First-principles data

| crystal | case | functional | remark | ΔE_ads (negative means binding) [eV] |
|---|---|---|---|---|
| CoCp(CO)2 adsorbed on a free monolayer of h-BN | 0.74 intact molecules per nm² | HSE06-D3//r2SCAN+rVV10 | not checked against measurements | -0.53 |